DFT results

Compound, Symmetry, Case, Theory, Remark, Result
CoNiAsSb, P3m1, -, PBEsol, -, volume per atom 15 Å^3/atom
Zn5S3Se2(11-20) surface, R3m, t_film = 7.6 Å, HSE06, -, ionization potential (IP) 6.5 eV
Ta2HfC3, Immm, -, r²SCAN+rVV10, -, DOS within ~0.2 eV of EF 0.265 states/eV per atom
CdInSrSb2, P3m1, "Sn-for-Sb substitution (next to 1 Cd and 3 In), 16.7% Sn substitution", LAK, -, DOS within ~0.4 eV of EF 0.260 states/eV per atom
Pt2AgZn, P4/mmm, "(110) surface, 6.1 Å film", PET-MAD-S 1.6 (machine-learned potential), -, surface energy per unit area 1.6 J/m^2
NbTa3N4, Pm, -, PBE, -, formation energy per atom -0.8 eV per atom
CoPtNi, P2/m, -, PBE, -, theoretical band gap 0.0 eV
Al2Ga2InP5, Pm, -, PBE+D3(BJ), doubtful: it includes the strain energy of another functional's geometry, "E_mix (ref. Ga3Al2P5 and In3Al2P5, both Cm) 7.119 meV atom⁻¹"